1. Ba₂ZrTiO₆ (barium zirconium titanium oxide) (Fm-3m): rSCAN (remark: doubtful: it includes the strain energy of another functional's geometry) formation energy -3.49 eV/atom